Computed values

Q: What does r2SCAN give for silicon-site cobalt (CoSi) in tribarium silicate in I4/mcm, #140 (1 of 4 replaced)?
A: The net spin moment of the cell is 5 μB and the largest spin moment on one atom is 3.013 μB.

Q: What does LDA give for the neutral strontium vacancy (VSr) in SrHfIr₂Al intermetallic in I4̄m2, #119 (25-atom simulation cell, with respect to the elemental phases) (remark: doubtful: it includes the strain energy of another functional's geometry)?
A: The defect formation energy is 3.87 eV.

Task: estimate the PBEsol result for Cu substituting for Fe in BaFeAl3 in Pm-3m (1 in 7).
Answer: density of states within about 0.4 eV of the Fermi level 0.388 states/eV per atom

Q: What does rev-vdW-DF2 give for Hf2ZrTiS8 in Pm?
A: The volume is 21.3 Å³ per atom.